Simulation summary

compound & space group & system & theory & work function Φ [eV] \\
\hline
CaMgCu & P21/c & (110) surface, 8.3 Å thick film & HSE06 & 2.94 \\
Ni2HfGe2 & I4/mmm & (100) surface, 5.7 Å thick film & r²SCAN+rVV10 & 4.66 \\